Computed values

Compound, Theory, Shortest interatomic distance involving Al [Å]
theta-alumina, DFT-PBEsol, 1.763